DFT results

## Er2FeSi2 [C2/m, #12]
r2SCAN meta-GGA results
average interband ε₂ between 800 and 2500 nm: 29

## Y2MgPd3 [P-3m1, #164]
r2SCAN meta-GGA results
average interband ε₂ between 800 and 2500 nm: 35

## LaNiSi2 [Cmcm, #63]
r2SCAN meta-GGA results
average interband ε₂ between 800 and 2500 nm: 22

## La2Rh3Ga [R-3m, #166]
r2SCAN meta-GGA results
average interband ε₂ between 800 and 2500 nm: 33

## Mg2Rh5SnP2 [P4/mbm, #127]
r2SCAN meta-GGA results
average interband ε₂ between 800 and 2500 nm: 31

## LaCuAl2Si [I4mm, #107]
r2SCAN meta-GGA results
average interband ε₂ between 800 and 2500 nm: 42

## Mn2Fe [I4/mmm]
r2SCAN meta-GGA results
average interband ε₂ between 800 and 2500 nm: 41

## TiTa3V8 [P3m1]
r2SCAN meta-GGA results
average interband ε₂ between 800 and 2500 nm: 51

## SrMnAs2 [P4/nmm]
r2SCAN meta-GGA results
average interband ε₂ between 800 and 2500 nm: 8.7

## Ti6IrC4 [Cmcm, #63]
r2SCAN meta-GGA results
average interband ε₂ between 800 and 2500 nm: 42

## V4W2Al3 [P-1, #2]
r2SCAN meta-GGA results
average interband ε₂ between 800 and 2500 nm: 44

## V3Al [P4/mmm, #123]
r2SCAN meta-GGA results
average interband ε₂ between 800 and 2500 nm: 33

## ScZr5Zn4 [P4/mmm, #123]
r2SCAN meta-GGA results
average interband ε₂ between 800 and 2500 nm: 36

## Zr4InC3 [P63/mmc, #194]
r2SCAN meta-GGA results
average interband ε₂ between 800 and 2500 nm: 24

## BaMg6Bi4 [I4/mmm, #139]
r2SCAN+rVV10 results
average interband ε₂ between 800 and 2500 nm: 9.2

## Au2Al [Pnma, #62]
r2SCAN meta-GGA results
average interband ε₂ between 800 and 2500 nm: 45